DFT results

Formula & Space group & Method & Resistivity at 300 K of a square wire 8 nm wide in r2SCAN [μΩ cm] \\
\hline
Ca2Pd & I4/mmm & r2SCAN & 21.2 \\
Li$_{6}$Sb & R-3m & r2SCAN & 44.2 \\
La3ThAs4 & Pm-3m & r2SCAN & 50.3 \\
V5BeB3P3 & P3m1 & r2SCAN & 43.5 \\
CaMg2Pd2 & I4/mmm & r2SCAN & 12.9 \\
Li$_{2}$YSn & Fm-3m & r2SCAN & 49.8 \\
pyrite-type copper diselenide & - & r2SCAN & 68.4 \\
LiIrAl$_{2}$ & Fm-3m & r2SCAN & 21.6 \\
Zr2SbP & P63/mmc & r2SCAN & 65.7 \\
LiCd$_{2}$Bi & P4/mmm & r2SCAN & 21.5 \\
TiTa$_{2}$C$_{2}$ & R-3m & r2SCAN & 41.6 \\
LuHgIn$_{2}$ & P4/mmm & r2SCAN & 27.4 \\